Be$_{12}$Nb (I4/mmm), neutral niobium on the beryllium site (12-fold site), 52-atom simulation cell, Nb-rich chemical potentials; MACE-MPA-0 (machine-learned potential); formation energy 3.46 eV
KHg$_{2}$AlS$_{4}$ (I222), neutral potassium self-interstitial, 32-atom supercell, elemental reference states; LDA (remark: doubtful: it includes the strain energy of another functional's geometry); formation energy -0.84 eV
Ba2CaRuO6 (I4/m), neutral O vacancy (site 1 of 2), 30-atom cell, from the pure elements; MACE-MPA-0 (machine-learned potential) (remark: not the ground state); formation energy 2.30 eV
IrCu$_{7}$ (Fm$\bar{3}$m), neutral iridium vacancy, 32-atom simulation cell, Cu-rich chemical potentials; HSE06 (remark: doubtful: it includes the strain energy of another functional's geometry); formation energy 1.71 eV
Ir$_{3}$Ni (P$\bar{6}$m2), neutral iridium vacancy (next to 12 Ir), 36-atom simulation cell, Ir-rich chemical potentials; SevenNet-0 (machine-learned potential); formation energy 1.46 eV
KHO (P21/c), neutral He interstitial, 24-atom cell, from the pure elements; r2SCAN; formation energy 0.48 eV
Ga$_{4}$NPAs$_{2}$ (P$\bar{4}$m2), neutral arsenic on the phosphorus site, 32-atom supercell, elemental reference states; HSE06; formation energy 0.22 eV
LaTa$_{3}$O$_{9}$ (Pnma), neutral tantalum on the lanthanum site, 52-atom supercell, elemental reference states; r2SCAN; formation energy 6.65 eV
Pb$_{3}$SnSSe$_{3}$ (P1), neutral selenium on the tin site, 32-atom supercell, elemental reference states; r²SCAN+rVV10+SOC (remark: doubtful: it includes the strain energy of another functional's geometry); formation energy 1.89 eV
Ti$_{3}$NbGe$_{5}$Si$_{3}$ (P2), neutral titanium vacancy (next to 5 Ge, 2 Nb, 5 Si and 2 Ti), 36-atom supercell, elemental reference states; r2SCAN; formation energy 3.78 eV
ScZrP2 (R-3m), neutral N interstitial, 52-atom cell, from the pure elements; PBEsol; formation energy 1.11 eV
HfRh4NiZn2 (P4/mmm), neutral Zn vacancy (site 2 of 2), 32-atom cell, from the pure elements; PET-OMat-S (machine-learned potential); formation energy 2.71 eV
Ir$_{2}$CoAl$_{3}$ (P4/mmm), neutral cobalt vacancy, 24-atom supercell, elemental reference states; r2SCAN; formation energy 1.35 eV
KCdCO$_{3}$F (P$\bar{6}$c2), neutral fluorine vacancy, 42-atom supercell, elemental reference states; PBEsol; formation energy 4.99 eV
MgSn$_{3}$Zn$_{2}$O$_{6}$ (Cm), neutral magnesium on the zinc site (site 1 of 2), 24-atom supercell, elemental reference states; r²SCAN+D3(BJ); formation energy -2.33 eV
MgMoPd$_{6}$ (P4/mmm), neutral molybdenum on the palladium site (next to 2 Mg, 2 Mo and 8 Pd), 32-atom supercell, elemental reference states; r²SCAN+SOC (remark: doubtful: it includes the strain energy of another functional's geometry); formation energy 0.91 eV
Hf$_{3}$SnSSe$_{7}$ (P3m1), neutral selenium vacancy (site 5 of 7), 36-atom supercell, elemental reference states; r²SCAN+D3(BJ); formation energy 4.09 eV
ordered Ga$_{0.5}$Al$_{0.5}$P$_{0.25}$As$_{0.75}$ (Cm), neutral arsenic vacancy (site 4 of 4), 32-atom supercell, elemental reference states; LDA (remark: doubtful: it includes the strain energy of another functional's geometry); formation energy 3.87 eV
MgCd$_{5}$Te$_{6}$ (P$\bar{4}$m2), neutral cadmium vacancy (site 2 of 3), 24-atom supercell, elemental reference states; LDA; formation energy 2.52 eV
PbSnTe$_{2}$ (Pmma), neutral tin on the lead site, 32-atom supercell, elemental reference states; PET-OMat-S (machine-learned potential); formation energy 0.26 eV
HfPtPd2 (Cmcm), neutral Pt-on-Hf antisite, 32-atom cell, from the pure elements; r2SCAN; formation energy 3.63 eV
HfZrTiN$_{3}$ (P2/m), neutral titanium vacancy (site 1 of 2), 24-atom supercell, elemental reference states; LDA (remark: doubtful: it includes the strain energy of another functional's geometry); formation energy 4.27 eV
Hf$_{2}$PtSi$_{2}$ (P4/mbm), neutral platinum on the hafnium site, 40-atom supercell, elemental reference states; r²SCAN+D3(BJ)-ATM; formation energy 1.84 eV
Cs2GeBr6 (Fm-3m), neutral Br-on-Ge antisite, 36-atom cell, from the pure elements; HSE06; formation energy 4.93 eV
MgCoNi2C (P4/mmm), neutral Co-on-Ni antisite, 30-atom cell, from the pure elements; AM05 (remark: doubtful: it includes the strain energy of another functional's geometry); formation energy 0.15 eV
La$_{2}$AgAl$_{7}$ (P4mm), neutral lanthanum vacancy (next to 16 Al), 40-atom supercell, elemental reference states; rev-vdW-DF2 (remark: doubtful: it includes the strain energy of another functional's geometry); formation energy 3.62 eV
CdZn$_{2}$O$_{3}$ (Cc), neutral oxygen vacancy (site 2 of 3), 36-atom supercell, elemental reference states; r²SCAN+rVV10 (remark: doubtful: it includes the strain energy of another functional's geometry); formation energy 3.72 eV
BaZnGa2Al (I-4m2), neutral Al-on-Zn antisite, 25-atom cell, from the pure elements; HSE06 (remark: doubtful: it includes the strain energy of another functional's geometry); formation energy -0.21 eV
MgYAg6 (C2/m), neutral Ag vacancy (next to 8 Ag, 1 Mg and 3 Y), 32-atom cell, from the pure elements; HSE06 (remark: doubtful: it includes the strain energy of another functional's geometry); formation energy 0.77 eV
ordered Sn$_{0.25}$Ge$_{0.75}$O$_{2}$ (P2/m), neutral germanium vacancy (site 1 of 2), 48-atom supercell, elemental reference states; r²SCAN+D3(BJ); formation energy 12.64 eV
HgZn3S3Te (Cm), neutral Hg vacancy, 32-atom cell, from the pure elements; r2SCAN (remark: doubtful); formation energy 0.43 eV
KCrC4H4O10 (C2/m), neutral O vacancy (site 2 of 3), 40-atom cell, from the pure elements; r2SCAN; formation energy 4.52 eV